AsFeTi [P-62m]
functional: r2SCAN+rVV10
formation energy: -0.70 eV atom⁻¹

AlBe2Ni5 [P4/mmm]
functional: r2SCAN
formation energy: -0.43 eV atom⁻¹